Computed values

Ba2LuBiO6 [R-3, No. 148] / r2SCAN / hole polaron level above the VBM: 0.91 eV / E_ST (hole): 0.229 eV
(001) La2Ni2Ir surface [Immm, No. 71], spin-paired calculation / r2SCAN+rVV10 / specific surface energy: 1.1 J m⁻²
Cu2ZnSnTeSe3 [P1, No. 1] / HSE06+D3 / magnetization M: 0.0 μB per atom
Ac2BiTe [Pmmn] / r2SCAN / G: 26 GPa / E-modulus: 68 GPa
gamma′-trinickel aluminide, double counting: fixed, kelvin: 600 / r2SCAN+DMFT at 600 K with a fixed double counting / proportion of states on the magnetic ions at the poorer edge of the DMFT band gap, defined as 0 if the gap is absent or set by a broad band: 0.00 %
HfTaN [P4/nmm] / r2SCAN / elongation of the equilibrium crystal shape: 1 / Wulff shape flatness: 1.058 / percentage of total facet area from the dominant form in the equilibrium morphology: 43 % / area-averaged γ of the equilibrium crystal shape (ECS): 2.12 J m⁻² / formation energy at a particle size of 5 nm: -0.978 eV atom⁻¹ / equilibrium morphology sphericity: 0.87
CsTmW2O8 [C2/c, No. 15] / the study of doping limits (r2SCAN, against HSE06's band edges) / E_pin(p-type) − E_VBM: 1.44 eV / n-type doping limit (E_CBM − E_F): 0.65 eV
Ag2CdSnSe2S2 [Pc, No. 7] / r2SCAN+rVV10 / average volume per atom: 26 A^3/atom
(001) CuAlSnS4 surface [P4_122, No. 91] / r2SCAN / specific surface energy: 0.5 J m⁻²
Pu2Al3Ge [R-3m] / r2SCAN / G: 62 GPa / E-modulus: 149 GPa
LaAuIn [P-62m] / r2SCAN+rVV10 / specific surface energy of the easiest face in its most favourable termination: 1.13 J m⁻²
Be2Si2AsP3 [C2, No. 5], Rh_Si / the study of a defect (r2SCAN, against HSE06's band edges) / ΔE_f of the defect at midgap under optimal growth conditions for its formation: 2.16 eV / formation energy of the defect on its preferred site (Fermi level at midgap, most favourable chemical potentials): 2.16 eV
Ba2FeNbO6 (barium ferroniobate) [Fm-3m, No. 225] / r2SCANh / maximum local moment m_max: 4.04 μ_B / J_s: 0.00 T / energy by which FM order is favored over the best competing order: -22 meV per magnetic atom
Sr24SnNb15O64 [R3m, No. 160] / r2SCAN / calculated energy gap: 0.0 eV
(001) HfTa4Mo5 surface [P4/mmm, No. 123] / r2SCAN / specific surface energy: 2.6 J m⁻²
Ti5Fe3 [Im-3m, No. 229] / r2SCAN / magnetization M: 0.2 μB per atom
Au2In2TeSe3 [C2, No. 5] / r2SCAN+rVV10 / magnetization M: 0.0 μB per atom
V2P4S13 [P-1, No. 2] / r2SCAN+rVV10 / density ρ: 2.41 g/cc / signed distance to the hull of all other phases (positive above): -14 meV/atom / E_coh: 3.89 eV atom⁻¹
TaRuSb [F-43m] / HSE06 / calculated minimum vertical gap between the valence and conduction bands: 2.61 eV
(101) CaPdPb surface [Pnma, No. 62] / r2SCAN+rVV10 / specific surface energy: 0.9 J m⁻²
(010) SmNiSi3 surface [Cmmm, No. 65] / r2SCAN / r²SCAN adsorption energy E_ads of molecularly adsorbed CH4: -0.23 eV
3R-CuRhO2 / r2SCAN, harmonic / softest optical mode frequency at the Γ point (r2SCAN, negative for an unstable mode): 138 cm-1 / maximum Γ-point phonon frequency ω_max (r²SCAN, no non-analytic term correction): 695 cm-1 / lowest cell-doubling phonon frequency (r2SCAN, negative if imaginary): 43 cm-1 / largest imaginary phonon frequency (r2SCAN, given as negative, 0 if none): 0 cm-1 / maximum phonon frequency (r2SCAN): 720 cm-1 / r2SCAN phonon frequency averaged over all modes: 372 cm-1
Cd2Sn2Sb3P [C2, No. 5] / HSE06 / magnetization M: 0.0 μB per atom
(001) Ag2MgSiSe4 surface [I-42m, No. 121] / r2SCAN+rVV10 / specific surface energy: 0.4 J m⁻²